Simulation summary

At the LDA level, substitutional Ni on the Al site (Ni_Al) (site 3 of 3) in intermetallic FeAl6 [Cmcm] (substituted fraction x = 1/24) shows a DOS within ~0.4 eV of EF of 0.325 states/eV per atom.
At the HSE06 level, a (001)-oriented intermetallic IrPt8 surface [I4/mmm] (7.8 Å thick film) shows a DOS within ~0.2 eV of EF of 0.972 states/eV per atom.
At the PBEsol level, Nb5Co4Ru2Pt [Imm2] shows a ΘD (elastic) of 287.6 K.
According to rev-vdW-DF2, a two-dimensional (2D) nanosheet of VOF2 [Imm2] (1-layer) has a VBM depth below vacuum of 6.72 eV.
At the PBEsol+DMFT level, Rb2Cu2TiTe4 (rubidium copper titanium telluride) [C222] shows a largest paramagnetic-state d-shell local moment at long times of 0.000 μB and a max. d-shell μ_inst of 1.559 μB.
At the PBEsol level, a neutral Cr-on-In antisite in Cr4InAlC2 [P-6m2] (32-atom cell, from the pure elements) (remark: doubtful) shows an E_form of 0.21 eV.
At the HSE06 level, GaB4P4Sb [I-4] shows a mean atomic volume of 14.1 Å³ per atom.
At the HSE06 level, intermetallic Ni4Co8PdPt3 [P3m1] shows a formation energy per atom of -0.20 eV/atom.
According to WC, a (110)-oriented intermetallic La3ZnIn2 surface [P4/mmm] (10.6 Å thick film) has an E_vac − EF of 2.34 eV.
At the HSE06 level, a (11-20) film of MgYAu4Zn2 (about 9 Å thick, with Cu for the outermost Au) shows a DOS within ~0.2 eV of EF of 0.325 states/eV per atom.
At the r2SCAN level, substitutional Bi on the S site (Bi_S) in Mg2AgInS4 (magnesium silver indium sulfide) [I-42m] (Bi doping level: 5%) shows a total spin magnetic moment of the cell of 1 μB and a largest atomic spin magnetic moment of 0.308 μB.
At the r2SCAN+SOC level, a neutral N vacancy (V_N) (site 6 of 7) in Hf2Zr4TiN7 (hafnium zirconium titanium nitride) [Cm] (supercell size: 42 atoms, reference: pure elements) (remark: doubtful: it includes the strain energy of another functional's geometry) shows an E_form of 3.56 eV.
According to r2SCAN+rVV10, a (010) slab of RuBiSb (ruthenium bismuth antimonide) [P2_1/c] (6.8 Å thick film) has an E_vac − E_CBM of 4.59 eV.
According to PBEsol, substitutional Ga on the In site (Ga_In) in intermetallic CaLaZnIn [F-43m] (substituted fraction x = 1/8) has a DOS within ~0.4 eV of EF of 0.620 states/eV per atom.
According to MS1, SrSn2Se3 [Pmc21] (remark: doubtful: it includes the strain energy of another functional's geometry) has a formation energy per atom of -0.88 eV/atom.
At the SOGGA11 level, substitutional Fe on the Co site (Fe_Co) in intermetallic CoPtPdCu [P4mm] (substituted fraction x = 1/8) (remark: doubtful: it includes the strain energy of another functional's geometry) shows a substitution energy of -0.40 eV.
According to HSE06, a neutral Mg vacancy (V_Mg) (site 2 of 3) in ordered Mg0.625Zn0.375O [P2/m] (supercell size: 32 atoms, reference: pure elements) (remark: doubtful: it includes the strain energy of another functional's geometry) has an E_form of 9.77 eV.
According to HSE06, LaAuAs (lanthanum gold arsenide) [P3m1] (remark: doubtful: it includes the strain energy of another functional's geometry) has a formation energy per atom of -1.11 eV/atom.
At the HSEsol level, a (001) slab of intermetallic Ca3Mg2In2 (slab thickness of about 10 Å, indexed in the ordered cell, Ca atoms nearest the surface replaced with Ba) shows a DOS within ~0.2 eV of EF of 0.538 states/eV per atom.
According to PBEsol, Sc2Bi2TeSe [P4mm] has a DOS within ~0.4 eV of EF of 0.339 states/eV per atom and a mixing energy relative to ScBiTe and ScBiSe in the P4/nmm structure of 21.91 meV per atom.
According to r2SCAN, a neutral Mg vacancy (V_Mg) (next to 6 Mg and 8 Rh) in Mg2Rh3Si (magnesium rhodium silicide) [Cmmm] (supercell size: 36 atoms, reference: pure elements) has an E_form of 3.39 eV.
According to TM, intermetallic Sc2FeAu [P4/mmm] has a DOS within ~0.4 eV of EF of 0.545 states/eV per atom.
At the HSE06 level, a (100)-oriented ordered In0.6Al0.4P0.6As0.4 surface [Imm2] (6.1 Å thick film) shows a computed bandgap energy of 0.92 eV.
At the PBEsol level, S substituting for Te in Cu2ZnAlTe4 [I-42m] (1 in 16) shows a DOS within ~0.4 eV of EF of 0.424 states/eV per atom.